{"compound": "amorphous InGaZnO4 of low density (4.75 g/cm³)", "system": "O atom (bonded to 1 Ga and 2 Zn; 3.62 Å from the defect) at an O vacancy (charge +2; the missing O was bonded to 1 In and 2 Ga; nearest metals In at 2.5 Å, Ga at 2.6 Å, Ga at 2.8 Å, Zn at 3.3 Å and Zn at 3.3 Å)", "method": "r²SCAN", "remark": "such values missed their lab check; a learned potential made the glass", "¹⁷O quadrupolar coupling constant C_Q [MHz]": 5.25, "asymmetry parameter η of the electric field gradient tensor": 0.08}